DFT results

r²SCAN run on Mg₂Ag₃In(010) surface [Cmmm], 20.8 Å thick layer finished: average nearest-neighbor distance = 2.850 Å, geometric slab thickness excluding atomic radii = 19.24 Å, closest atom–atom distance = 2.799 Å
r²SCAN run on IrF₃(101̄0) surface [R3̄c], 5.7 Å thick layer finished: average nearest-neighbor distance = 1.939 Å, geometric slab thickness excluding atomic radii = 5.640 Å, closest atom–atom distance = 1.868 Å
r²SCAN run on TiIr₂In(110) surface [P4/mmm], 4.2 Å thick layer finished: average nearest-neighbor distance = 2.636 Å, geometric slab thickness excluding atomic radii = 2.415 Å, closest atom–atom distance = 2.527 Å
r²SCAN run on Ca₃Sn(0001) surface [P6₃/mmc], 8.3 Å thick layer finished: average nearest-neighbor distance = 3.411 Å, geometric slab thickness excluding atomic radii = 5.691 Å, closest atom–atom distance = 3.326 Å